Formula & Space group & Case & Functional & Remark & top zone-centre optical mode [cm-1] \\
\hline
Cu2GeS2Te & Imm2 & -1% [010] uniaxial strain & SevenNet-l3i5 (machine-learned potential) & without LO-TO splitting & 325 \\
HfSrF6 & Fm-3m & initially in the Fm-3m phase & DFT-r2SCAN & without LO-TO splitting & 629 \\
LaRu2SiAs & I4mm & at 6 GPa & PET-MAD-S 1.6 (machine-learned potential) & without LO-TO splitting & 347 \\
Au2LaSi2 & I4/mmm & - & DFT-PBEsol & without LO-TO splitting & 427 \\
SrBaGe4As4 & P2/m & - & rVV10 & without LO-TO splitting & 204 \\
ordered Ge0.75Si0.25 & Pmma & -3% biaxial strain parallel to (010) & DFT-r2SCAN & without LO-TO splitting & 426 \\
ReW2TaP4 & C2 & - & SevenNet-0 (machine-learned potential) & without LO-TO splitting & 320 \\
TaMoPt2 & Pmmm & - & DFT-PBEsol & without LO-TO splitting & 219 \\
Ru2CuAl3 & Cmmm & - & DFT-HSE06 & without LO-TO splitting & 391 \\
MoHf2 & Cmcm & +1% [010] uniaxial strain & DFT-PBEsol & without LO-TO splitting & 182 \\
Bi2O2S & Pnnm & +1% [001] uniaxial strain & BEEF-vdW & without LO-TO splitting & 508 \\
CuAu2AgIn & P3m1 & - & DFT-r2SCAN & without LO-TO splitting & 183 \\
CuPdMgGe & F-43m & - & MACE-MPA-0 (machine-learned potential) & without LO-TO splitting & 243 \\
Zn2Ti6C & P-62m & - & DFT-HSE06 & without LO-TO splitting & 627 \\
BaLaCu2Ge2 & P-3m1 & - & DFT-PBEsol & without LO-TO splitting & 208 \\
Al2ScN3 & P3m1 & - & DFT-PBEsol & without LO-TO splitting & 765 \\